DFT results

Calculations on Tm6Ni2Ga (space group Immm, orthorhombic) with r2SCAN yield a width of the hyperbolic range of photon energy of 0.00 eV, a chroma C* of 5, a lightness L* of 79, a redness a* of 0.00, a yellowness b* of 5 and a least plasma energy over polarisations of 1.63 eV. With r2SCAN, we obtain for Zr5Sn3O (space group P6_3/mcm, hexagonal) a width of the hyperbolic range of photon energy of 0.00 eV, a chroma C* of 2, a lightness L* of 74.9, a redness a* of 2, a yellowness b* of 1 and a least plasma energy over polarisations of 2.19 eV. Calculations on ZrNbC2 (space group R-3m, rhombohedral) with r2SCAN yield a width of the hyperbolic range of photon energy of 0.00 eV, a chroma C* of 12, a lightness L* of 62, a redness a* of 1, a yellowness b* of -12 and a least plasma energy over polarisations of 5.57 eV. With r2SCAN, we obtain for TiTa5C6 (space group C2/m, monoclinic) a width of the hyperbolic range of photon energy of 0.00 eV, a chroma C* of 19, a lightness L* of 72, a redness a* of 9, a yellowness b* of 17 and a least plasma energy over polarisations of 6.99 eV. Calculations on Nb2WMo (space group Fm-3m, cubic) with r2SCAN yield a width of the hyperbolic range of photon energy of 0.00 eV, a chroma C* of 2, a lightness L* of 78.6, a redness a* of 2, a yellowness b* of -1 and a least plasma energy over polarisations of 8.17 eV. Calculations on MgAl2Ge2 (space group P-3m1, trigonal) with r2SCAN yield a width of the hyperbolic range of photon energy of 0.00 eV, a chroma C* of 7, a lightness L* of 78, a redness a* of -3, a yellowness b* of -6 and a least plasma energy over polarisations of 1.45 eV. With r2SCAN, we obtain for dihafnium sulfide (space group Pnnm, orthorhombic) a width of the hyperbolic range of photon energy of 0.00 eV, a chroma C* of 1, a lightness L* of 77, a redness a* of -1, a yellowness b* of 1 and a least plasma energy over polarisations of 1.50 eV. With r2SCAN, we obtain for Pd2MnIn (space group Fm-3m, cubic) a width of the hyperbolic range of photon energy of 0.00 eV, a chroma C* of 9, a lightness L* of 73, a redness a* of 6, a yellowness b* of 6 and a least plasma energy over polarisations of 7.33 eV. Calculations on AgSb3 (space group R-3m, rhombohedral) with r²SCAN+rVV10 yield a width of the hyperbolic range of photon energy of 0.00 eV, a chroma C* of 1, a lightness L* of 92.6, a redness a* of -1, a yellowness b* of -1 and a least plasma energy over polarisations of 7.57 eV. Calculations on HgSn2Bi2 (space group I4/mmm, tetragonal) with r²SCAN+rVV10 yield a width of the hyperbolic range of photon energy of 0.00 eV, a chroma C* of 4, a lightness L* of 76, a redness a* of -1, a yellowness b* of -3 and a least plasma energy over polarisations of 3.18 eV. Calculations on La2CuSb4 (space group P-4m2, tetragonal) with r²SCAN+rVV10 yield a width of the hyperbolic range of photon energy of 0.36 eV, a chroma C* of 1, a lightness L* of 69.4, a redness a* of 1, a yellowness b* of 1 and a least plasma energy over polarisations of 1.36 eV. Calculations on Hf2ZrGe2 (space group P4/mbm, tetragonal) with r2SCAN yield a width of the hyperbolic range of photon energy of 0.00 eV, a chroma C* of 3, a lightness L* of 74, a redness a* of -1, a yellowness b* of 3 and a least plasma energy over polarisations of 3.34 eV. With r2SCAN, we obtain for Y3Ge2 (space group P4/mbm, tetragonal) a width of the hyperbolic range of photon energy of 0.00 eV, a chroma C* of 3, a lightness L* of 74, a redness a* of 2, a yellowness b* of 2 and a least plasma energy over polarisations of 1.71 eV. Calculations on NbCrGe (space group P-62m, hexagonal) with r²SCAN+rVV10 yield a width of the hyperbolic range of photon energy of 0.00 eV, a chroma C* of 2, a lightness L* of 78, a redness a* of -2, a yellowness b* of 0.0 and a least plasma energy over polarisations of 1.68 eV. Calculations on HfTi3C4 (space group Cmmm, orthorhombic) with r2SCAN yield a width of the hyperbolic range of photon energy of 0.00 eV, a chroma C* of 2, a lightness L* of 73, a redness a* of 1, a yellowness b* of 1 and a least plasma energy over polarisations of 3.65 eV. Calculations on Bi2InTe4 (space group R-3m, rhombohedral) with r²SCAN+rVV10 yield a width of the hyperbolic range of photon energy of 0.00 eV, a chroma C* of 11, a lightness L* of 80, a redness a* of -1, a yellowness b* of -11 and a least plasma energy over polarisations of 2.51 eV. With r2SCAN, we obtain for WFe22B6 (space group F-43m, cubic) a width of the hyperbolic range of photon energy of 0.00 eV, a chroma C* of 3, a lightness L* of 80, a redness a* of 2, a yellowness b* of 2 and a least plasma energy over polarisations of 2.74 eV. Calculations on NbNiB2 (space group Pnma, orthorhombic) with r2SCAN yield a width of the hyperbolic range of photon energy of 0.00 eV, a chroma C* of 7, a lightness L* of 77.6, a redness a* of 0.00, a yellowness b* of 7 and a least plasma energy over polarisations of 2.00 eV. Calculations on Ag3ZnIn (space group P213) with r2SCAN yield a width of the hyperbolic range of photon energy of 0.00 eV, a chroma C* of 0.0, a lightness L* of 90, a redness a* of 0.00, a yellowness b* of 0.0 and a least plasma energy over polarisations of 3.82 eV. Calculations on Y3MgIn2 (space group Cmmm, orthorhombic) with r2SCAN yield a width of the hyperbolic range of photon energy of 0.00 eV, a chroma C* of 1, a lightness L* of 81, a redness a* of 0.00, a yellowness b* of 1 and a least plasma energy over polarisations of 2.22 eV. Calculations on dinickel nitride (space group P4/mmm, tetragonal) with r²SCAN+rVV10 yield a width of the hyperbolic range of photon energy of 0.00 eV, a chroma C* of 12, a lightness L* of 78, a redness a* of -9, a yellowness b* of 7 and a least plasma energy over polarisations of 4.47 eV. Calculations on LaPdSn (space group Pnma, orthorhombic) with r2SCAN yield a width of the hyperbolic range of photon energy of 0.00 eV, a chroma C* of 5, a lightness L* of 74, a redness a* of -4, a yellowness b* of 3 and a least plasma energy over polarisations of 2.65 eV. With r2SCAN, we obtain for TaRu6Al5 (space group Cmmm, orthorhombic) a width of the hyperbolic range of photon energy of 0.00 eV, a chroma C* of 9, a lightness L* of 65.8, a redness a* of -2, a yellowness b* of -9 and a least plasma energy over polarisations of 4.44 eV. With r2SCAN, we obtain for BaLa2O2 (space group I4/mmm, tetragonal) a width of the hyperbolic range of photon energy of 0.00 eV, a chroma C* of 22, a lightness L* of 60.5, a redness a* of -1, a yellowness b* of 22 and a least plasma energy over polarisations of 0.52 eV. Calculations on Sc2MgGa2 (space group P4/mbm, tetragonal) with r2SCAN yield a width of the hyperbolic range of photon energy of 0.00 eV, a chroma C* of 6, a lightness L* of 78, a redness a* of 1, a yellowness b* of 6 and a least plasma energy over polarisations of 3.01 eV. With r²SCAN+rVV10, we obtain for Mo9NiSi6 (space group I-42m, tetragonal) a width of the hyperbolic range of photon energy of 0.00 eV, a chroma C* of 6, a lightness L* of 80, a redness a* of 1, a yellowness b* of 6 and a least plasma energy over polarisations of 1.99 eV. With r2SCAN, we obtain for TiTa2C (space group Cmmm, orthorhombic) a width of the hyperbolic range of photon energy of 0.00 eV, a chroma C* of 4, a lightness L* of 77.1, a redness a* of 3, a yellowness b* of -2 and a least plasma energy over polarisations of 2.99 eV. With r2SCAN, we obtain for platinum digermanide (space group Pnnm, orthorhombic) a width of the hyperbolic range of photon energy of 0.08 eV, a chroma C* of 6, a lightness L* of 72, a redness a* of 0.00, a yellowness b* of -6 and a least plasma energy over polarisations of 3.83 eV. Calculations on TiNb5 (space group Cmmm) with r2SCAN yield a width of the hyperbolic range of photon energy of 0.00 eV, a chroma C* of 2, a lightness L* of 77.8, a redness a* of 2, a yellowness b* of -1 and a least plasma energy over polarisations of 5.89 eV. Calculations on RhPd2Be3 (space group P-3m1, trigonal) with r2SCAN yield a width of the hyperbolic range of photon energy of 0.00 eV, a chroma C* of 4, a lightness L* of 78, a redness a* of 3, a yellowness b* of 3 and a least plasma energy over polarisations of 4.52 eV. With r2SCAN, we obtain for CaHg2Bi (space group I4/mmm) a width of the hyperbolic range of photon energy of 0.00 eV, a chroma C* of 2, a lightness L* of 85, a redness a* of -1, a yellowness b* of 1 and a least plasma energy over polarisations of 5.05 eV. Calculations on E-phase TiNiSi with r2SCAN yield a width of the hyperbolic range of photon energy of 0.00 eV, a chroma C* of 2, a lightness L* of 78, a redness a* of -1, a yellowness b* of 2 and a share of sunlight that a flat surface absorbs of 44 %.